Calculated properties

Crystal	Symmetry	Functional	Heat of formation [eV atom⁻¹]
KCdWTe2Cl3	P3, trigonal	r2SCAN+rVV10	-1.10
SO2 (sulphur dioxide)	Aea2, orthorhombic	optB86b-vdW	-1.09
MgGa6SiO12	R-3, rhombohedral	r²SCAN	-2.22
ordered Hf0.5Zr0.5O2	P2/c, monoclinic	r²SCAN	-3.74
Hf2Os3IrZn2	Pn-3m, cubic	r²SCAN	-0.27
V3(O2)F13	P21/m, monoclinic	r2SCAN+U+rVV10	-2.54
Ca2ZrN2	P-3m1	r²SCAN	-1.36
Li3InP2	P42/nmc, tetragonal	HSE06	-0.68
Ag4Mn3O8	P41212, tetragonal	r2SCAN+U	-1.21
LiLuTi2O6	Pmc21, orthorhombic	r²SCAN	-3.37
CuSeF	P-1, triclinic	r²SCAN	-0.93
LiZnTiWO6	R3, rhombohedral	r2SCAN+rVV10	-2.47
LaSiO2N	P4/mmm	HSE06	-2.37
Sr2AuSi3	Pmma, orthorhombic	r²SCAN	-0.68
Bi6PoTe2	P-3m1	r2SCAN+D4	-0.12
In2ThF6	P-62m	r²SCAN	-3.23
SrHfV2O8	C2/c	r2SCAN+U	-3.01
Sr8Bi6PaSbO24	P-1, triclinic	HSE06	-2.11
MgAg7	Fm-3m, cubic	r²SCAN	-0.05
Li17Mg5Pd7Ge7Te4	R3m, rhombohedral	r2SCAN+rVV10	-0.69
Zr2Fe3Al	R-3m	revTPSS	-0.36
Sb2OSeS	C2/m	HSE06+D3	-0.62
ZnBe2Te3	I-4m2	r2SCAN+rVV10	-0.47
W5Si9P	I4mm, tetragonal	r²SCAN	-0.27